Simulation summary

[rMS-RPBEl] In6PAs2Sb3 in P1, no. 1 (remark: doubtful: it includes the strain energy of another functional's geometry): E_form = -0.14 eV per atom
[DFT-PBEsol] GaAl2Zn3Au3Hf3 in P-1, no. 2: E_form = -0.41 eV per atom
[PET-OMat-S (machine-learned potential)] Al9NiRu2Ta4 in P4mm, no. 99: E_form = -0.24 eV per atom
[DFT (LDA)] Ag2Tl in Cmcm (remark: doubtful: it includes the strain energy of another functional's geometry): E_form = 0.12 eV per atom